Relaxed structures from a DFT study of the reaction Si-O-H* + LaCp3 → Si-O-La(C5H5)2* + CpH (next cycle's ligand exchange; following O-H* + SiCl4 → O-SiCl3* + HCl and then O-SiCl3* + H2O → O-SiCl2(OH)* + HCl and then O-SiCl2(OH)* + H2O → O-SiCl(OH)2* + HCl and then O-SiCl(OH)2* + H2O → O-Si(OH)3* + HCl; the grafted Si is bonded to one O of the surface) on α-cristobalite SiO2(101) with 4.9 single silanols per nm²

They can include metastable forms, forms that only their symmetry keeps from distorting, and reference structures, such as a clean host or a free molecule. Many lattices were held, and may come from another functional. Learned potentials proposed many of the starting structures, and made any amorphous part.

A slab (15 C, 33 H, 1 La, 67 O and 33 Si atoms), relaxed in r2SCAN+rVV10 with the first 40 atoms held:
149
Lattice="12.8567 0 0 -2.0524 12.6918 0 0 0 27.5" pbc="T T F"
H 7.08 2.814 6
H 3.353 5.987 6
H -0.375 9.16 6
H 8.755 12.333 6
H 1.73 0.184 6.474
H 10.859 3.357 6.474
H 7.132 6.53 6.474
H 3.405 9.703 6.474
O 5.86 1.102 7.332
O 2.133 4.275 7.332
O 11.262 7.448 7.332
O 7.535 10.621 7.332
Si 6.589 2.542 7.355
Si 2.862 5.715 7.355
Si -0.866 8.888 7.355
Si 8.264 12.061 7.355
Si 2.254 0.294 7.843
O 9.266 0.518 7.774
Si 11.383 3.467 7.843
O 5.539 3.691 7.774
Si 7.656 6.64 7.843
O 1.812 6.864 7.774
Si 3.929 9.813 7.843
O 10.942 10.037 7.774
O 0 2.816 7.898
O 9.129 5.989 7.898
O 5.402 9.162 7.898
O 1.675 12.335 7.898
Si 5.232 0.017 8.345
O 2.383 1.84 8.29
Si 1.505 3.19 8.345
O 11.512 5.013 8.29
Si 10.634 6.363 8.345
O 7.785 8.186 8.29
Si 6.907 9.536 8.345
O 4.058 11.358 8.29
O 7.806 2.577 8.414
O 4.078 5.75 8.414
O 0.351 8.923 8.414
O 9.48 12.096 8.414
Si 5.382 4.897 8.85
Si 1.647 8.064 8.847
Si 10.777 11.239 8.843
Si 9.105 1.718 8.851
O 10.411 2.671 8.868
O 6.683 5.851 8.864
O 2.95 9.022 8.87
O -0.771 12.19 8.871
O 1.592 3.81 9.829
O 10.655 7 9.831
O 6.958 10.169 9.83
O 5.199 0.604 9.857
O 8.902 1.129 10.342
O 1.427 7.462 10.329
O 10.542 10.656 10.326
O 5.215 4.339 10.353
O 0.182 2.127 11.268
Si 0.941 3.552 11.273
O 9.301 5.312 11.296
Si 10.048 6.746 11.306
O 5.522 8.515 11.258
Si 6.345 9.905 11.297
Si 4.67 0.423 11.371
O 1.851 11.698 11.534
O -0.114 4.736 11.559
O 9.041 7.938 11.7
O 5.331 11.116 11.655
Si 9.488 1.318 11.842
O 3.665 1.625 11.768
Si 1.983 7.611 11.839
Si -1.735 10.82 11.822
Si 5.768 4.573 11.861
O -0.27 10.144 11.902
O 10.96 0.665 11.957
O 3.458 6.974 11.966
O 7.214 3.89 12.053
O 9.612 2.876 12.23
O -1.554 12.374 12.239
Si 12.484 1.04 12.33
O 5.881 6.13 12.266
Si 4.96 7.456 12.346
O 2.107 9.17 12.259
O 5.926 0.497 12.389
O 2.085 3.611 12.417
Si 8.754 4.243 12.388
O 11.249 6.744 12.397
O 7.501 9.897 12.421
Si 1.214 10.503 12.413
Si -0.314 5.838 12.726
Si 3.453 2.851 12.813
O 4.717 3.837 12.837
O 0.969 6.823 12.825
Si 8.84 9.082 12.841
O 10.119 10.086 12.839
Si 5.153 12.274 12.763
O 8.504 0.532 12.86
O -0.22 1.697 13.815
O 5.028 8.226 13.772
O 8.856 4.818 13.893
O 1.175 10.875 13.988
O -0.592 5.067 14.133
H -0.347 4.133 14.174
H 9.718 5.079 14.238
O 4.815 11.603 14.219
O 3.25 2.327 14.343
O 8.631 8.486 14.317
H 5.047 10.669 14.32
H 0.127 1.104 14.495
H 4.521 7.881 14.525
H -0.751 8.1 14.548
H 4.018 1.861 14.724
H 2.282 8.527 14.661
H 2.212 1.109 14.884
H 9.412 8.421 14.888
H 3.358 12.377 14.989
O 1.951 0.224 15.233
Si 1.164 11.905 15.222
O 4.572 0.114 15.261
H 1.32 6.117 15.351
C -1.205 8.159 15.53
C 2.503 7.988 15.574
H 11.151 10.328 15.691
C 1.981 6.73 15.946
C 11.161 9.342 16.139
H 11.723 6.058 16.261
C 11.459 7.091 16.439
C 3.324 8.454 16.638
O 1.073 10.954 16.566
H 3.865 9.394 16.666
C 2.459 6.428 17.24
C 10.668 9.003 17.417
H 1.149 11.428 17.408
C 10.855 7.616 17.604
La 0.66 8.627 17.605
C 3.302 7.483 17.658
H 2.257 5.519 17.794
H 10.209 9.684 18.121
H 10.553 7.045 18.473
H 3.838 7.532 18.596
H 1.569 11.656 19.354
C 1.222 10.659 19.613
H -0.994 10.903 19.694
C -0.123 10.276 19.832
C 2.054 9.566 19.939
H 3.134 9.554 19.891
C -0.12 8.946 20.297
C 1.224 8.504 20.358
H -0.994 8.368 20.569
H 1.56 7.53 20.691

A slab (15 C, 33 H, 1 La, 67 O and 33 Si atoms), relaxed in r2SCAN+rVV10 with the first 40 atoms held:
149
Lattice="12.8567 0 0 -2.0524 12.6918 0 0 0 27.5" pbc="T T F"
H 7.08 2.814 6
H 3.353 5.987 6
H -0.375 9.16 6
H 8.755 12.333 6
H 1.73 0.184 6.474
H 10.859 3.357 6.474
H 7.132 6.53 6.474
H 3.405 9.703 6.474
O 5.86 1.102 7.332
O 2.133 4.275 7.332
O 11.262 7.448 7.332
O 7.535 10.621 7.332
Si 6.589 2.542 7.355
Si 2.862 5.715 7.355
Si -0.866 8.888 7.355
Si 8.264 12.061 7.355
Si 2.254 0.294 7.843
O 9.266 0.518 7.774
Si 11.383 3.467 7.843
O 5.539 3.691 7.774
Si 7.656 6.64 7.843
O 1.812 6.864 7.774
Si 3.929 9.813 7.843
O 10.942 10.037 7.774
O 0 2.816 7.898
O 9.129 5.989 7.898
O 5.402 9.162 7.898
O 1.675 12.335 7.898
Si 5.232 0.017 8.345
O 2.383 1.84 8.29
Si 1.505 3.19 8.345
O 11.512 5.013 8.29
Si 10.634 6.363 8.345
O 7.785 8.186 8.29
Si 6.907 9.536 8.345
O 4.058 11.358 8.29
O 7.806 2.577 8.414
O 4.078 5.75 8.414
O 0.351 8.923 8.414
O 9.48 12.096 8.414
Si 5.381 4.896 8.849
Si 1.648 8.065 8.848
Si 10.775 11.238 8.843
Si 9.105 1.717 8.851
O 10.409 2.672 8.867
O 6.683 5.852 8.864
O 2.952 9.02 8.869
O -0.773 12.189 8.869
O 5.221 0.622 9.848
O 1.577 3.802 9.835
O 10.66 7.001 9.831
O 6.958 10.18 9.824
O 8.902 1.125 10.34
O 1.433 7.468 10.333
O 10.535 10.645 10.322
O 5.213 4.335 10.35
O 5.539 8.512 11.244
O 0.172 2.13 11.297
Si 0.946 3.546 11.291
O 9.317 5.305 11.293
Si 10.054 6.743 11.305
Si 6.347 9.912 11.289
Si 4.668 0.417 11.35
O 1.846 11.69 11.449
O -0.098 4.739 11.597
O 3.666 1.622 11.744
O 9.037 7.926 11.699
O 5.325 11.109 11.658
Si 9.484 1.309 11.842
Si 1.991 7.636 11.84
Si -1.727 10.807 11.813
Si 5.767 4.56 11.858
O -0.261 10.134 11.876
O 10.954 0.655 11.961
O 7.22 3.89 12.043
O 3.465 6.992 11.972
O 9.614 2.868 12.227
O -1.556 12.362 12.221
Si 12.479 1.024 12.345
O 5.882 6.12 12.258
Si 4.977 7.455 12.33
O 2.119 9.193 12.257
O 5.905 0.474 12.393
O 2.1 3.601 12.425
Si 8.759 4.235 12.379
O 11.255 6.754 12.399
O 7.514 9.911 12.402
Si 1.219 10.531 12.388
Si -0.3 5.862 12.74
Si 3.462 2.824 12.819
O 4.723 3.821 12.836
O 0.979 6.851 12.835
Si 8.839 9.082 12.828
O 10.136 10.061 12.839
Si 5.14 12.265 12.769
O 8.488 0.532 12.855
O -0.233 1.633 13.849
O 5.074 8.229 13.757
O 8.868 4.814 13.886
O 1.187 10.966 13.928
H -0.315 4.206 14.242
O -0.582 5.131 14.173
H 9.739 5.055 14.222
O 4.821 11.594 14.229
O 3.264 2.277 14.334
O 8.597 8.49 14.305
H 5.041 10.656 14.311
H 0.204 1.041 14.483
H 4.633 7.85 14.53
H -0.99 8.158 14.604
H 3.982 1.715 14.701
H 2.46 8.579 14.668
H 2.177 1.061 14.893
H 9.361 8.421 14.895
H 3.277 12.393 15.044
O 1.886 0.193 15.25
O 4.499 0.115 15.342
Si 1.102 11.849 15.297
H 1.333 6.248 15.387
C 2.598 8.067 15.612
C 11.508 8.232 15.624
H 10.93 10.383 15.768
C 1.983 6.854 16.002
C 11.009 9.41 16.237
H 11.746 6.16 16.399
O 0.994 10.873 16.547
C 11.451 7.184 16.578
C 3.375 8.536 16.702
H 3.957 9.45 16.721
C 2.364 6.583 17.334
La 0.665 8.886 17.426
C 10.666 9.094 17.567
C 3.228 7.618 17.764
C 10.938 7.719 17.777
H 2.078 5.71 17.909
H 10.236 9.779 18.287
H 1.882 11.59 18.614
H 10.745 7.163 18.687
H 3.721 7.672 18.726
H -0.604 11.854 19.529
C 1.61 11.325 19.648
C 0.141 11.118 19.801
H 3.26 9.822 20.122
C 2.199 10.031 20.103
C -0.083 9.884 20.311
H 1.969 12.165 20.261
C 1.201 9.205 20.498
H -1.048 9.45 20.54
H 1.321 8.203 20.896

A slab (15 C, 33 H, 1 La, 67 O and 33 Si atoms), relaxed in r2SCAN+rVV10 with the first 40 atoms held:
149
Lattice="12.8567 0 0 -2.0524 12.6918 0 0 0 27.5" pbc="T T F"
H 7.08 2.814 6
H 3.353 5.987 6
H -0.375 9.16 6
H 8.755 12.333 6
H 1.73 0.184 6.474
H 10.859 3.357 6.474
H 7.132 6.53 6.474
H 3.405 9.703 6.474
O 5.86 1.102 7.332
O 2.133 4.275 7.332
O 11.262 7.448 7.332
O 7.535 10.621 7.332
Si 6.589 2.542 7.355
Si 2.862 5.715 7.355
Si -0.866 8.888 7.355
Si 8.264 12.061 7.355
Si 2.254 0.294 7.843
O 9.266 0.518 7.774
Si 11.383 3.467 7.843
O 5.539 3.691 7.774
Si 7.656 6.64 7.843
O 1.812 6.864 7.774
Si 3.929 9.813 7.843
O 10.942 10.037 7.774
O 0 2.816 7.898
O 9.129 5.989 7.898
O 5.402 9.162 7.898
O 1.675 12.335 7.898
Si 5.232 0.017 8.345
O 2.383 1.84 8.29
Si 1.505 3.19 8.345
O 11.512 5.013 8.29
Si 10.634 6.363 8.345
O 7.785 8.186 8.29
Si 6.907 9.536 8.345
O 4.058 11.358 8.29
O 7.806 2.577 8.414
O 4.078 5.75 8.414
O 0.351 8.923 8.414
O 9.48 12.096 8.414
Si 5.379 4.898 8.845
Si 1.648 8.064 8.846
Si 10.777 11.238 8.845
Si 9.105 1.72 8.854
O 10.412 2.67 8.867
O 6.683 5.848 8.864
O 2.951 9.022 8.868
O -0.771 12.19 8.87
O 1.568 3.813 9.829
O 10.697 7 9.825
O 6.964 10.154 9.839
O 5.199 0.603 9.857
O 5.179 4.344 10.345
O 1.433 7.467 10.328
O 10.552 10.65 10.328
O 8.895 1.16 10.355
O 9.314 5.293 11.246
O 0.219 2.111 11.298
Si 0.95 3.551 11.29
Si 10.081 6.717 11.285
O 5.525 8.491 11.259
Si 6.357 9.874 11.307
Si 4.68 0.417 11.374
O 1.854 11.696 11.538
O -0.12 4.716 11.604
O 9.047 7.902 11.64
O 5.356 11.089 11.679
O 3.68 1.617 11.782
Si 5.77 4.558 11.837
Si 1.989 7.615 11.837
Si -1.733 10.801 11.829
O 10.963 0.685 11.932
Si 9.488 1.33 11.856
O -0.262 10.137 11.918
O 7.223 3.877 11.954
O 3.459 6.96 11.959
Si 12.485 1.03 12.347
O 9.595 2.879 12.301
O 5.895 6.111 12.267
Si 4.96 7.433 12.346
O 2.127 9.175 12.258
O -1.571 12.351 12.26
O 5.946 0.48 12.378
O 2.126 3.631 12.396
Si 8.744 4.254 12.356
O 11.251 6.713 12.4
O 7.511 9.829 12.438
Si 1.225 10.501 12.422
Si 3.47 2.852 12.818
O 4.755 3.815 12.842
Si -0.293 5.837 12.763
O 0.969 6.848 12.824
Si 8.863 9.014 12.808
O 10.117 10.042 12.83
Si 5.168 12.26 12.77
O 8.52 0.515 12.865
O -0.262 1.662 13.841
O 5.028 8.186 13.783
O 8.903 4.85 13.85
H 8.696 5.774 14.038
O 1.195 10.876 13.998
H 12.128 4.218 14.243
O -0.406 5.126 14.211
O 8.715 8.283 14.242
O 4.821 11.61 14.235
O 3.253 2.346 14.351
H 5.057 10.681 14.358
H 0.126 1.088 14.515
H 4.472 7.87 14.514
H -0.692 8.246 14.468
H 4.02 1.881 14.737
H 2.288 8.559 14.716
H 9.47 8.369 14.848
H 2.217 1.125 14.881
H 3.375 12.402 14.986
O 4.586 0.143 15.24
O 1.962 0.233 15.22
Si 1.184 11.925 15.218
H 1.3 6.157 15.416
C -1.187 8.338 15.426
C 2.485 8.031 15.641
H -1.587 10.532 15.554
C 1.943 6.782 16.018
C 11.208 9.548 16.003
H 11.579 6.239 16.155
C 11.367 7.286 16.324
O 1.117 11.003 16.583
C 3.276 8.512 16.721
H 3.821 9.449 16.75
C 2.382 6.501 17.331
C 10.628 9.245 17.253
H 1.194 11.499 17.412
C 10.729 7.85 17.453
La 0.578 8.708 17.612
C 3.217 7.559 17.757
H 2.16 5.603 17.895
H 10.175 9.953 17.932
H 10.353 7.302 18.308
H 3.727 7.62 18.708
H 1.612 11.648 19.425
H -1.035 11.15 19.529
C 1.146 10.696 19.661
C -0.245 10.446 19.754
H 2.906 9.423 20.137
C 1.833 9.535 20.073
C -0.414 9.129 20.225
H -1.361 8.639 20.413
C 0.869 8.561 20.415
H 1.077 7.567 20.791

A slab (15 C, 33 H, 1 La, 67 O and 33 Si atoms), relaxed in r2SCAN+rVV10 with the first 40 atoms held:
149
Lattice="12.8567 0 0 -2.0524 12.6918 0 0 0 27.5" pbc="T T F"
H 7.08 2.814 6
H 3.353 5.987 6
H -0.375 9.16 6
H 8.755 12.333 6
H 1.73 0.184 6.474
H 10.859 3.357 6.474
H 7.132 6.53 6.474
H 3.405 9.703 6.474
O 5.86 1.102 7.332
O 2.133 4.275 7.332
O 11.262 7.448 7.332
O 7.535 10.621 7.332
Si 6.589 2.542 7.355
Si 2.862 5.715 7.355
Si -0.866 8.888 7.355
Si 8.264 12.061 7.355
Si 2.254 0.294 7.843
O 9.266 0.518 7.774
Si 11.383 3.467 7.843
O 5.539 3.691 7.774
Si 7.656 6.64 7.843
O 1.812 6.864 7.774
Si 3.929 9.813 7.843
O 10.942 10.037 7.774
O 0 2.816 7.898
O 9.129 5.989 7.898
O 5.402 9.162 7.898
O 1.675 12.335 7.898
Si 5.232 0.017 8.345
O 2.383 1.84 8.29
Si 1.505 3.19 8.345
O 11.512 5.013 8.29
Si 10.634 6.363 8.345
O 7.785 8.186 8.29
Si 6.907 9.536 8.345
O 4.058 11.358 8.29
O 7.806 2.577 8.414
O 4.078 5.75 8.414
O 0.351 8.923 8.414
O 9.48 12.096 8.414
Si 9.106 1.718 8.849
Si 5.382 4.896 8.845
Si 10.777 11.239 8.844
O 10.41 2.672 8.866
O 6.681 5.853 8.863
Si 1.652 8.065 8.854
O 2.95 9.027 8.866
O -0.772 12.191 8.869
O 1.568 3.806 9.834
O 10.65 7.016 9.823
O 6.937 10.2 9.814
O 5.188 0.597 9.859
O 8.902 1.124 10.336
O 5.22 4.312 10.339
O 10.55 10.649 10.326
O 1.487 7.475 10.35
O 5.456 8.55 11.2
O 0.164 2.154 11.317
Si 0.926 3.577 11.291
O 9.286 5.325 11.269
Si 10.025 6.763 11.289
Si 6.282 9.939 11.261
Si 4.637 0.452 11.369
O -0.114 4.777 11.578
O 5.278 11.152 11.633
O 1.782 11.749 11.562
O 3.661 1.688 11.732
O 9.001 7.948 11.669
Si 9.482 1.324 11.836
Si 5.775 4.575 11.838
Si 11.089 10.82 11.837
Si 1.995 7.663 11.879
O 10.949 0.669 11.97
O -0.306 10.144 11.967
O 7.217 3.895 12.064
O 3.472 7.054 12.104
O 9.616 2.886 12.206
O 5.919 6.149 12.161
O -1.577 12.375 12.241
Si 5.014 7.475 12.336
O 2.097 9.228 12.271
O 5.89 0.527 12.393
Si 12.471 1.046 12.361
O 2.081 3.652 12.425
Si 8.762 4.251 12.37
O 11.222 6.782 12.381
O 7.437 9.92 12.384
Si 1.181 10.541 12.453
Si -0.336 5.893 12.728
O 8.479 0.551 12.845
Si 3.451 2.888 12.808
O 4.711 3.887 12.833
O 0.951 6.871 12.831
Si 8.768 9.096 12.799
O 10.041 10.095 12.822
Si 5.12 12.305 12.752
O 5.233 8.145 13.804
O -0.235 1.66 13.86
O 8.91 4.844 13.868
O 1.165 10.913 14.025
O -0.679 5.161 14.143
H 9.805 4.977 14.206
H 6.113 8.043 14.196
O 8.409 8.477 14.246
O 4.788 11.645 14.215
O 3.259 2.333 14.326
H -0.212 4.344 14.353
H -0.781 8.533 14.403
H 5.055 10.729 14.362
H 0.128 1.059 14.525
H 4.025 1.867 14.71
H 9.125 8.206 14.844
H 2.21 1.128 14.938
H 3.356 12.408 15.028
O 4.572 0.141 15.309
O 1.956 0.247 15.298
H 1.066 6.597 15.271
C -1.392 8.631 15.292
Si 1.169 11.923 15.276
H -1.669 10.839 15.463
H 2.913 8.473 15.734
H 11.156 6.518 15.921
C 11.008 9.846 15.856
C 10.963 7.569 16.083
C 1.485 6.843 16.234
C 2.452 7.838 16.482
O 1.103 10.956 16.609
C 10.236 9.541 16.994
C 10.214 8.136 17.146
C 1.161 6.232 17.467
H 1.224 11.421 17.45
H 0.456 5.421 17.611
H 9.742 10.258 17.635
La 0.078 8.815 17.708
H 9.691 7.586 17.919
C 2.733 7.843 17.869
H 3.441 8.488 18.373
C 1.94 6.845 18.476
H -1.093 11.79 19.102
H 1.935 6.59 19.528
C -0.585 10.934 19.528
H 1.573 11.541 19.487
C 0.817 10.788 19.694
C -1.2 9.777 20.045
H 10.593 9.584 20.076
C 1.06 9.544 20.313
C -0.185 8.913 20.52
H 2.028 9.146 20.582
H -0.338 7.95 20.992

A slab (15 C, 33 H, 1 La, 67 O and 33 Si atoms), relaxed in r2SCAN+rVV10 with the first 40 atoms held:
149
Lattice="12.8567 0 0 -2.0524 12.6918 0 0 0 27.5" pbc="T T F"
H 7.08 2.814 6
H 3.353 5.987 6
H -0.375 9.16 6
H 8.755 12.333 6
H 1.73 0.184 6.474
H 10.859 3.357 6.474
H 7.132 6.53 6.474
H 3.405 9.703 6.474
O 5.86 1.102 7.332
O 2.133 4.275 7.332
O 11.262 7.448 7.332
O 7.535 10.621 7.332
Si 6.589 2.542 7.355
Si 2.862 5.715 7.355
Si -0.866 8.888 7.355
Si 8.264 12.061 7.355
Si 2.254 0.294 7.843
O 9.266 0.518 7.774
Si 11.383 3.467 7.843
O 5.539 3.691 7.774
Si 7.656 6.64 7.843
O 1.812 6.864 7.774
Si 3.929 9.813 7.843
O 10.942 10.037 7.774
O 0 2.816 7.898
O 9.129 5.989 7.898
O 5.402 9.162 7.898
O 1.675 12.335 7.898
Si 5.232 0.017 8.345
O 2.383 1.84 8.29
Si 1.505 3.19 8.345
O 11.512 5.013 8.29
Si 10.634 6.363 8.345
O 7.785 8.186 8.29
Si 6.907 9.536 8.345
O 4.058 11.358 8.29
O 7.806 2.577 8.414
O 4.078 5.75 8.414
O 0.351 8.923 8.414
O 9.48 12.096 8.414
Si 5.379 4.898 8.839
Si 10.776 11.236 8.85
Si 9.105 1.719 8.853
O 10.409 2.673 8.868
O 6.684 5.848 8.866
Si 1.653 8.065 8.852
O 2.952 9.026 8.864
O -0.774 12.19 8.868
O 5.226 0.645 9.838
O 1.503 3.796 9.844
O 10.674 6.975 9.837
O 6.965 10.205 9.81
O 8.901 1.141 10.348
O 5.177 4.329 10.332
O 1.498 7.469 10.344
O 10.553 10.631 10.33
O 5.577 8.471 11.174
Si 4.628 0.415 11.318
Si 0.901 3.574 11.327
Si 10.092 6.719 11.317
Si 6.331 9.898 11.254
O 1.763 11.712 11.345
O 0.13 2.153 11.379
O 9.363 5.278 11.361
O 9.029 7.892 11.649
O 5.267 11.052 11.629
O 3.651 1.631 11.734
O -0.106 4.782 11.692
Si 5.779 4.542 11.816
Si 11.107 10.791 11.842
Si 9.458 1.283 11.864
O 7.224 3.844 11.935
Si 2.037 7.686 11.858
O 10.928 0.639 11.995
O -0.281 10.133 11.969
O 3.517 7.069 12.06
O 5.939 6.097 12.218
O 2.153 9.259 12.21
O -1.592 12.348 12.24
O 9.568 2.826 12.327
Si 5.06 7.448 12.324
O 5.848 0.412 12.384
Si 12.45 1.014 12.402
O 2.113 3.622 12.397
Si 8.732 4.209 12.398
O 11.276 6.804 12.412
O 7.497 9.919 12.374
Si 1.225 10.568 12.359
Si 5.09 12.208 12.74
O 8.442 0.464 12.826
Si 3.463 2.849 12.786
O 4.742 3.824 12.819
Si -0.262 5.945 12.821
O 1.019 6.927 12.846
Si 8.801 9.042 12.765
O 10.088 10.023 12.841
O 5.256 8.16 13.78
O 12.579 1.56 13.921
O 8.834 4.885 13.872
O 1.324 11.104 13.867
H 6.372 2.112 14.073
H 6.147 8.103 14.158
O 8.428 8.366 14.199
O 4.778 11.531 14.2
O 3.294 2.311 14.32
O -0.388 5.346 14.314
H 4.959 10.586 14.296
H 8.833 7.516 14.406
H 0.214 1.007 14.545
H 11.812 4.664 14.478
H 8.495 4.353 14.61
H 4.085 2.358 14.876
H 2.351 1.067 14.96
C 6.745 2.522 15.002
H 3.38 12.133 15.097
O 2.042 0.21 15.332
H 8.673 1.439 15.271
Si 1.182 11.802 15.319
H 5.211 4.065 15.537
C 7.972 2.184 15.62
O 2.637 12.527 15.613
C 6.131 3.543 15.771
H 6.541 11.871 16.425
O 0.946 10.694 16.472
H 0.076 10.305 16.582
C 8.114 2.994 16.772
C 6.977 3.829 16.866
H 4.288 10.474 16.912
H 2.741 2.406 16.95
C 5.962 11.892 17.339
La 5.98 1.188 17.494
H 8.953 2.985 17.455
H 6.796 4.572 17.631
C 4.78 11.16 17.591
C 3.337 2.2 17.83
H 4.32 4.154 18.226
H 2.823 0.075 18.294
C 4.15 3.126 18.514
C 6.259 12.645 18.496
H 9.168 0.601 18.631
C 3.363 0.978 18.551
C 4.344 11.461 18.898
H 3.466 11.053 19.38
C 5.257 12.383 19.459
C 4.7 2.477 19.643
C 4.193 1.155 19.674
H 4.411 0.411 20.428
H 5.352 2.926 20.382
H 7.261 0.107 20.458

A slab (15 C, 33 H, 1 La, 67 O and 33 Si atoms), relaxed in r2SCAN+rVV10 with the first 40 atoms held:
149
Lattice="12.8567 0 0 -2.0524 12.6918 0 0 0 27.5" pbc="T T F"
H 7.08 2.814 6
H 3.353 5.987 6
H -0.375 9.16 6
H 8.755 12.333 6
H 1.73 0.184 6.474
H 10.859 3.357 6.474
H 7.132 6.53 6.474
H 3.405 9.703 6.474
O 5.86 1.102 7.332
O 2.133 4.275 7.332
O 11.262 7.448 7.332
O 7.535 10.621 7.332
Si 6.589 2.542 7.355
Si 2.862 5.715 7.355
Si -0.866 8.888 7.355
Si 8.264 12.061 7.355
Si 2.254 0.294 7.843
O 9.266 0.518 7.774
Si 11.383 3.467 7.843
O 5.539 3.691 7.774
Si 7.656 6.64 7.843
O 1.812 6.864 7.774
Si 3.929 9.813 7.843
O 10.942 10.037 7.774
O 0 2.816 7.898
O 9.129 5.989 7.898
O 5.402 9.162 7.898
O 1.675 12.335 7.898
Si 5.232 0.017 8.345
O 2.383 1.84 8.29
Si 1.505 3.19 8.345
O 11.512 5.013 8.29
Si 10.634 6.363 8.345
O 7.785 8.186 8.29
Si 6.907 9.536 8.345
O 4.058 11.358 8.29
O 7.806 2.577 8.414
O 4.078 5.75 8.414
O 0.351 8.923 8.414
O 9.48 12.096 8.414
Si 5.381 4.897 8.849
Si 1.648 8.064 8.847
Si 10.778 11.24 8.843
Si 9.105 1.718 8.85
O 10.41 2.671 8.867
O 6.683 5.852 8.863
O 2.951 9.022 8.869
O -0.771 12.191 8.869
O 1.591 3.816 9.826
O 10.656 7.005 9.828
O 6.955 10.168 9.83
O 5.198 0.603 9.857
O 8.902 1.125 10.339
O 1.427 7.466 10.33
O 10.553 10.657 10.327
O 5.214 4.337 10.352
O 0.184 2.135 11.264
Si 0.941 3.561 11.271
O 9.294 5.322 11.288
Si 10.044 6.754 11.302
O 5.513 8.524 11.265
Si 6.341 9.91 11.298
Si 4.673 0.43 11.373
O -0.115 4.744 11.558
O 1.856 11.706 11.551
O 9.04 7.95 11.693
O 5.333 11.127 11.655
Si 9.493 1.323 11.835
O 3.667 1.635 11.762
Si 1.981 7.614 11.84
Si -1.731 10.827 11.825
O 10.965 0.669 11.948
Si 5.768 4.574 11.858
O -0.266 10.153 11.919
O 7.215 3.893 12.05
O 3.455 6.973 11.963
O 9.618 2.884 12.211
O -1.549 12.384 12.237
Si 12.487 1.048 12.325
O 5.882 6.133 12.255
Si 4.956 7.455 12.346
O 2.11 9.173 12.262
O 5.934 0.511 12.384
O 2.087 3.621 12.412
Si 8.756 4.247 12.379
O 11.244 6.751 12.393
O 7.498 9.903 12.422
Si 1.221 10.507 12.427
Si -0.32 5.846 12.724
Si 3.451 2.857 12.812
O 4.718 3.842 12.838
O 0.964 6.829 12.825
Si 8.839 9.09 12.839
O 10.113 10.099 12.836
Si 5.158 12.287 12.761
O 8.512 0.541 12.858
O -0.223 1.71 13.809
O 5.021 8.213 13.78
O 8.866 4.816 13.886
O 1.193 10.872 14.005
O -0.612 5.077 14.13
H -0.339 4.152 14.191
H 9.73 5.072 14.229
O 4.817 11.627 14.223
O 3.242 2.328 14.338
O 8.63 8.488 14.312
H 5.071 10.703 14.348
H 0.102 1.117 14.5
H 4.525 7.854 14.532
H -0.736 8.251 14.491
H 4.012 1.867 14.722
H 2.328 8.553 14.727
H 2.209 1.101 14.894
H 9.412 8.427 14.882
H 3.375 12.401 14.986
Si 1.188 11.911 15.233
O 4.586 0.136 15.252
O 1.962 0.214 15.251
H 1.229 6.182 15.337
C -1.216 8.314 15.461
C 2.49 7.989 15.638
H -1.64 10.499 15.644
C 1.896 6.752 15.966
C 11.177 9.505 16.074
H 11.601 6.199 16.156
C 11.371 7.239 16.343
O 1.134 10.97 16.587
C 3.287 8.399 16.742
H 3.869 9.312 16.808
C 2.306 6.406 17.273
C 10.627 9.167 17.329
H 1.225 11.452 17.422
C 10.75 7.77 17.496
La 0.591 8.667 17.609
C 3.178 7.414 17.743
H 2.036 5.502 17.805
H 10.175 9.854 18.031
H 10.396 7.198 18.345
H 3.677 7.424 18.703
H 1.561 11.635 19.418
H -1.045 10.996 19.649
C 1.159 10.654 19.656
C -0.209 10.33 19.818
C 1.927 9.523 20.006
H 3.007 9.462 20.003
C -0.285 8.998 20.271
C 1.035 8.496 20.382
H -1.194 8.457 20.501
H 1.313 7.506 20.722
